[r2SCAN meta-GGA] heazlewoodite (Ni3S2), (10-11) facet, film thickness 8.1 Å: electronic DOS in a window of about ±0.2 eV centered on the Fermi energy = 0.581 states/eV per atom